- AuIn, slab model of the (110) surface, about 8 Å thick: PBE electronic density of states near the Fermi level (within about 0.2 eV) 0.297 states/eV per atom